Pd₅Se₂(111) surface (C2/c, monoclinic) by r2SCAN => workfunction 4.93 eV
Fe₅Ga₃Ge₂(100) surface (P2₁, monoclinic) by r2SCAN => workfunction 4.29 eV
Sr₅YO₆(001) surface (C2/m, monoclinic) by r2SCAN => workfunction 2.99 eV
Hf₃Sn(100) surface (I4/mmm, tetragonal) by r2SCAN => workfunction 4.01 eV
MgNb₂Ru₃(101̄3) surface (P3̄m1, trigonal) by r2SCAN => workfunction 4.32 eV
Pt2CuAl (P4/mmm), (111) surface by r2SCAN => workfunction 5.09 eV
V₅SiB₂(001) surface (I4/mcm, tetragonal) by r2SCAN => workfunction 4.69 eV
SrNi2As2 (I4/mmm), (001) surface, no spin by r²SCAN+rVV10 => workfunction 2.06 eV
Sc₃Ir₅Si₂(111) surface (P4/mbm, tetragonal) by r2SCAN => workfunction 4.22 eV
CsGaBi(001) surface (P4/nmm, tetragonal) by r²SCAN+rVV10 => workfunction 1.41 eV
Sm₅TlGa₂(112) surface (I4/mcm, tetragonal) by r2SCAN => workfunction 2.82 eV
K₃PdHg₂(102) surface (Pnma, orthorhombic) by r2SCAN => workfunction 2.34 eV